Calculated properties

| crystal | space group | system | theory | remark | result |
|---|---|---|---|---|---|
| In3Ca9O2 | P-3m1 | Sn at the In position (site 2 of 2), 1 in 6 | vdW-DF2 | doubtful: it includes the strain energy of another functional's geometry | substitution energy E_sub -0.87 eV |
| AlMnSc | Imma | neutral Sc-on-Al antisite, 36-atom cell, from the pure elements | PBEsol | doubtful: the cells may be in different spin or electronic states, so their differences needn't come from the stated change | defect formation enthalpy ΔHf 1.50 eV |
| Nb15Ru | Pm-3m | neutral Nb vacancy (site 1 of 4), 32-atom cell, Nb-rich | TM | doubtful: it includes the strain energy of another functional's geometry | defect formation enthalpy ΔHf 3.62 eV |
| Au3In5Sb | Imm2 | (010) surface, 20.9 Å film | HSE06 | - | E_vac − EF 4.11 eV |
| AlHg2AgS4 | I-42m | (1 0 0) surface, 14.4 Å film | HISS | - | theoretical E_gap 2.47 eV |
| Ir2PdNi | R-3m | (11-20) surface, 8.1 Å film | r2SCAN | - | density of states N(E) averaged over approximately EF ± 0.2 eV 1.386 states/eV per atom |
| thortveitite-type Mn2As2O7 | - | (1 1 0) surface, 10.4 Å film | r2SCAN+rVV10 | not the ground state | surface energy 0.65 J m⁻² |
| IrSc6Sb2 | P-62m | (10-10) surface, 6.6 Å film | HSE06 | - | density of states N(E) averaged over approximately EF ± 0.2 eV 0.718 states/eV per atom |
| Ru5Ti4Si | P4/mmm | (1 1 0) surface, 8.6 Å film | r2SCAN | - | average nearest-neighbor distance ⟨dNN⟩ 2.542 Å; film thickness measured between the outermost atomic centers 6.579 Å; shortest interatomic distance 2.427 Å |
| InPd2Sr5 | Fmmm | Ba at the Sr position (3-fold site), 1 in 20 | HSE06 | - | density of states N(E) averaged over approximately EF ± 0.4 eV 0.441 states/eV per atom |
| GaBiO3 | R-3 | (11-20) surface, 10.3 Å film | r2SCAN+D3(BJ)-ATM | - | surface energy 0.82 J m⁻² |
| Sr2Mg6Zn3 | P31m | neutral Mg vacancy (8-fold site), 33-atom cell | HISS | - | density of states N(E) averaged over approximately EF ± 0.4 eV 0.511 states/eV per atom |
| Al3In5Sb8 | Cm | neutral Al self-interstitial, 48-atom cell, from the pure elements | r2SCAN | - | defect formation enthalpy ΔHf 2.40 eV |
| ZrHf3Se7Te | P3m1 | neutral Hf vacancy (site 2 of 3), 36-atom cell | optB86b-vdW | - | density of states N(E) averaged over approximately EF ± 0.4 eV 0.347 states/eV per atom |
| rock-salt ScN | Fm-3m | Mo at the Sc position, 1 in 16 | r2SCAN-L | - | substitution energy E_sub 3.35 eV |
| AlRhIrMg | F-43m | (1 1 0) surface, 6.4 Å film | HSE12s | - | E_vac − EF 4.46 eV |
| AlAu2Zr | Fm-3m | Nb at the Zr position, 1 in 8 | HSE06 | - | density of states N(E) averaged over approximately EF ± 0.4 eV 0.310 states/eV per atom |
| V2CAs2 | R-3m | freestanding sheet, 2 layers | HSE12s | - | theoretical E_gap 0.00 eV |
| YSr2SbO6 | R-3 | (11-20) surface, 11.7 Å film | r2SCAN | - | ionization potential 5.91 eV |
| Mg3SeTe2 | Cc | - | HSE06 | - | length of lattice vector a 7.702 Å; unit cell dimension b 13.35 Å; unit-cell parameter c 7.689 Å; density 3.624 g/cm^3; average nearest-neighbor distance ⟨dNN⟩ 2.658 Å; β angle of the conventional unit cell 109.3 ° |
| SnAu3Mg2Sr3 | Amm2 | - | r2SCAN+SOC | doubtful: it includes the strain energy of another functional's geometry | ΔEf -0.69 eV per atom |
| Ta2Te8ICl | P1 | - | r2SCAN+D3(BJ) | - | harmonic average of the effective mass of holes over crystal directions 0.627 mₑ; E_mix (ref. TaTe4I and TaTe4Cl, both P-1) 5.638 meV per atom |
| GaZn3La2Ge4 | P-4m2 | - | r2SCAN+SOC | - | density of states N(E) averaged over approximately EF ± 0.4 eV 0.310 states/eV per atom |
| Ti2Ni-type RhHf2 | - | Zr at the Hf position (6-fold site), 1 in 16 | MS-B86bl | - | density of states N(E) averaged over approximately EF ± 0.4 eV 0.861 states/eV per atom |